Computed values

r²SCAN gives a Ga atom (bonded to 4 O; 2.12 Å from the defect) at an O vacancy (charge +2; the missing O was bonded to 2 In, 1 Ga and 1 Zn; nearest metals Ga at 2.1 Å, In at 2.2 Å, In at 2.7 Å, Zn at 2.9 Å and Ga at 3.1 Å) in underdense amorphous InGaZnO4 of density 4.75 g/cm³ (remark: not checked against measurements; a learned potential made the glass; includes a lasting rearrangement of the glass; without the cell's charged background, about 0.2 eV higher per unit of positive charge; with the core hole its sign may differ) a Ga 1s binding energy shift in the initial-state approximation, relative to the Ga mean in the pristine film of 0.27 eV and a Ga 1s BE shift (initial state only, same atom, defective minus pristine) of 0.06 eV. r²SCAN predicts that a Ga atom (bonded to 4 O; 3.91 Å from the defect) at interstitial H (charge -1; as H on metal; nearest metals Ga at 1.5 Å, Ga at 1.9 Å, Ga at 2.9 Å, Ga at 3.2 Å and Ga at 3.3 Å) in amorphous Ga2O3 (remark: not checked against measurements; a learned potential made the glass; usually not the lowest form at this charge; without the cell's charged background, about 0.2 eV higher per unit of positive charge; with the core hole its sign may differ) has a Ga 1s binding energy shift in the initial-state approximation, relative to the Ga mean in the pristine film of 0.09 eV and a Ga 1s BE shift (initial state only, same atom, defective minus pristine) of -0.07 eV. r²SCAN predicts that a Ga atom (bonded to 5 O; 3.77 Å from the defect) at an O vacancy holding one H (charge -1; as H on metal; the missing O was bonded to 4 In; nearest metals Ga at 1.7 Å, In at 1.7 Å, In at 1.8 Å, In at 3.2 Å and Zn at 3.6 Å) in non-crystalline In–Ga–Zn oxide with [In]:[Ga]:[Zn] = 4:1:1 (remark: not checked against measurements; a learned potential made the glass; it may ionize in a larger cell; metals trap two of the electrons, and in HSE06 such forms are almost never as stable as charge +1; without the cell's charged background, about 0.2 eV higher per unit of positive charge; with the core hole its sign may differ) has a Ga 1s binding energy shift in the initial-state approximation, relative to the Ga mean in the pristine film of -0.02 eV and a Ga 1s BE shift (initial state only, same atom, defective minus pristine) of 0.07 eV. r²SCAN gives a Ga atom (bonded to 4 O; 3.97 Å from the defect) at interstitial H (charge -1; as H on metal; nearest metals Zn at 1.7 Å, In at 1.9 Å, Zn at 2.8 Å, Zn at 2.9 Å and Zn at 3.2 Å) in non-crystalline In–Ga–Zn oxide with [In]:[Ga]:[Zn] = 1:3:6 (remark: not checked against measurements; a learned potential made the glass; usually not the lowest form at this charge; without the cell's charged background, about 0.2 eV higher per unit of positive charge; with the core hole its sign may differ) a Ga 1s binding energy shift in the initial-state approximation, relative to the Ga mean in the pristine film of -0.15 eV and a Ga 1s BE shift (initial state only, same atom, defective minus pristine) of -0.05 eV. r²SCAN predicts that a Ga atom (bonded to 5 O; to 4 O without the defect; 3.27 Å from the defect) at an O vacancy (charge +2; the missing O was bonded to 3 Ga; nearest metals Ga at 1.8 Å, Ga at 2.1 Å, Ga at 2.3 Å, In at 2.8 Å and Ga at 3.3 Å) in amorphous In-Ga-Zn oxide (In:Ga:Zn = 1:4:1) (remark: not checked against measurements; a learned potential made the glass; includes a lasting rearrangement of the glass; without the cell's charged background, about 0.2 eV higher per unit of positive charge; with the core hole its sign may differ) has a Ga 1s binding energy shift in the initial-state approximation, relative to the Ga mean in the pristine film of -0.35 eV and a Ga 1s BE shift (initial state only, same atom, defective minus pristine) of 0.04 eV. r²SCAN predicts that a Ga atom (bonded to 4 O; 3.38 Å from the defect) at interstitial H (charge -1; as a hydroxyl; nearest metals Ga at 2.3 Å, Zn at 2.5 Å, Ga at 2.8 Å, Zn at 2.8 Å and Ga at 2.9 Å) in amorphous In-Ga-Zn oxide (In:Ga:Zn = 1:3:2) (remark: not checked against measurements; a learned potential made the glass; metals trap two of the electrons, and in HSE06 such forms are almost never as stable as charge +1; without the cell's charged background, about 0.2 eV higher per unit of positive charge; with the core hole its sign may differ) has a Ga 1s binding energy shift in the initial-state approximation, relative to the Ga mean in the pristine film of 0.43 eV and a Ga 1s BE shift (initial state only, same atom, defective minus pristine) of 0.02 eV. r²SCAN predicts that a Ga atom (bonded to 4 O; 2.63 Å from the defect) at interstitial H (charge +1; as a hydroxyl; nearest metals In at 2.4 Å, In at 2.6 Å, Ga at 2.6 Å, Ga at 2.6 Å and Zn at 2.7 Å) in non-crystalline In–Ga–Zn oxide with [In]:[Ga]:[Zn] = 3:2:1 (remark: not checked against measurements; a learned potential made the glass; without the cell's charged background, about 0.2 eV higher per unit of positive charge; with the core hole its sign may differ) has a Ga 1s binding energy shift in the initial-state approximation, relative to the Ga mean in the pristine film of 0.06 eV and a Ga 1s BE shift (initial state only, same atom, defective minus pristine) of 0.08 eV. r²SCAN gives a Ga atom (bonded to 4 O; to 5 O without the defect; 2.36 Å from the defect) at an O vacancy holding one H (charge +1; as H on metal; the missing O was bonded to 2 Ga and 1 Zn; nearest metals Ga at 1.9 Å, Zn at 1.9 Å, Ga at 2.4 Å, Ga at 2.4 Å and Ga at 3.4 Å) in non-crystalline In–Ga–Zn oxide with [In]:[Ga]:[Zn] = 2:1:1 (remark: not checked against measurements; a learned potential made the glass; without the cell's charged background, about 0.2 eV higher per unit of positive charge; with the core hole its sign may differ) a Ga 1s binding energy shift in the initial-state approximation, relative to the Ga mean in the pristine film of 0.53 eV and a Ga 1s BE shift (initial state only, same atom, defective minus pristine) of 0.30 eV. r²SCAN gives a Ga atom (bonded to 4 O; 3.74 Å from the defect) at an O vacancy (charge +2; the missing O was bonded to 1 Ga and 3 Zn; nearest metals Zn at 2.1 Å, Zn at 2.2 Å, Zn at 2.3 Å, Ga at 2.4 Å and Zn at 3.5 Å) in amorphous Ga-Zn oxide (Ga:Zn = 1:5) (remark: not checked against measurements; a learned potential made the glass; includes a lasting rearrangement of the glass; without the cell's charged background, about 0.2 eV higher per unit of positive charge; with the core hole its sign may differ) a Ga 1s binding energy shift in the initial-state approximation, relative to the Ga mean in the pristine film of 0.38 eV and a Ga 1s BE shift (initial state only, same atom, defective minus pristine) of 0.05 eV. r²SCAN gives a Ga atom (bonded to 4 O; 3.69 Å from the defect) at an O vacancy (charge +2; the missing O was bonded to 2 In, 1 Ga and 1 Zn; nearest metals Zn at 2.0 Å, Ga at 2.4 Å, In at 2.4 Å, In at 2.4 Å and Zn at 3.2 Å) in non-crystalline In–Ga–Zn oxide with [In]:[Ga]:[Zn] = 2:1:2 (remark: not checked against measurements; a learned potential made the glass; includes a lasting rearrangement of the glass; without the cell's charged background, about 0.2 eV higher per unit of positive charge; with the core hole its sign may differ) a Ga 1s binding energy shift in the initial-state approximation, relative to the Ga mean in the pristine film of 0.12 eV and a Ga 1s BE shift (initial state only, same atom, defective minus pristine) of 0.14 eV. r²SCAN predicts that a Ga atom (bonded to 5 O; 2.54 Å from the defect) at interstitial H (charge +1; as a hydroxyl; nearest metals Ga at 2.5 Å, Ga at 2.5 Å, Ga at 2.7 Å, Ga at 2.8 Å and Ga at 3.1 Å) in a-InGaO (In:Ga = 1:5) (remark: not checked against measurements; a learned potential made the glass; without the cell's charged background, about 0.2 eV higher per unit of positive charge; with the core hole its sign may differ) has a Ga 1s binding energy shift in the initial-state approximation, relative to the Ga mean in the pristine film of 0.01 eV and a Ga 1s BE shift (initial state only, same atom, defective minus pristine) of 0.37 eV. r²SCAN predicts that a Ga atom (bonded to 4 O; 3.56 Å from the defect) at an O vacancy holding one H (charge -1; as H on metal; the missing O was bonded to 3 Ga; nearest metals Ga at 1.4 Å, Ga at 1.6 Å, Ga at 2.2 Å, Ga at 3.4 Å and Zn at 3.4 Å) in a-GaZnO (Ga:Zn = 2:1) (remark: not checked against measurements; a learned potential made the glass; metals trap two of the electrons, and in HSE06 such forms are almost never as stable as charge +1; without the cell's charged background, about 0.2 eV higher per unit of positive charge; with the core hole its sign may differ) has a Ga 1s binding energy shift in the initial-state approximation, relative to the Ga mean in the pristine film of -0.30 eV and a Ga 1s BE shift (initial state only, same atom, defective minus pristine) of -0.12 eV.